DFT results

Formula & Space group & Case & Theory & Result \\
\hline
rhombohedral ordered Sn₀.₂Ge₀.₈ & R3m, #160 & - & AM05 & density of states N(E) averaged over approximately E_F ± 0.2 eV 0.040 states/eV per atom \\
tetragonal ordered CdSn₀.₅Si₀.₅As₂ & I-42m, #121 & [100] axis strained uniaxially by +3.6% & r2SCAN+SOC & density of states N(E) averaged over approximately E_F ± 0.2 eV 0.050 states/eV per atom \\
tetragonal CaPtSiGe₂ & I4mm, #107 & (110) biaxial strain, ε = +2.4% & HISS & density of states N(E) averaged over approximately E_F ± 0.2 eV 0.234 states/eV per atom; total energy per atom referenced to zero strain 11.33 meV/atom; mean in-plane stress (negative in compression) 3.949 GPa \\
trigonal Co₂AlGe₂ & P-3m1, #164 & +2% equibiaxial strain in (0001), other strain components zero & r2SCAN meta-GGA & density of states N(E) averaged over approximately E_F ± 0.2 eV 0.375 states/eV per atom; total energy per atom referenced to zero strain 9.827 meV/atom; mean in-plane stress (negative in compression) 5.766 GPa \\
monoclinic Zn₂Sn₂Bi₃As & C2, #5 & - & r2SCAN meta-GGA & density of states N(E) averaged over approximately E_F ± 0.2 eV 0.035 states/eV per atom \\
Ta2AgPdAl2 & C2/m & - & r2SCAN+rVV10 & density of states N(E) averaged over approximately E_F ± 0.2 eV 0.613 states/eV per atom \\
rhombohedral Sc₂Co₃Ga & R-3m, #166 & [1-100] axis strained uniaxially by +0.5% & DFT (PBEsol) & density of states N(E) averaged over approximately E_F ± 0.2 eV 1.208 states/eV per atom; total energy per atom referenced to zero strain 0.193 meV/atom; applied uniaxial stress (σ > 0 for tension) 0.967 GPa \\
tetragonal LaTi₂PdIr & I4mm, #107 & - & MS-B86bl & density of states N(E) averaged over approximately E_F ± 0.2 eV 0.772 states/eV per atom \\